Al on Si's site next to Au on Si's site in diamond cubic Si [Fd-3m] (charge -1, spin 1/2, about Cs symmetry, nucleus: Si with 4 Si at 2.32 to 2.36 Å, 4.7 Å from the atom with the most spin, mean of 2 alike) was studied in r2SCAN on HSE06 geometries, where its site spin magnetisation (Voronoi-cell integration) equals 0.018 electrons.